{"compound": "CaMnFeC2", "space_group": "Fdd2", "method": "PBEsol", "average distance from Mn to its 4 nearest neighbors [Å]": 1.919}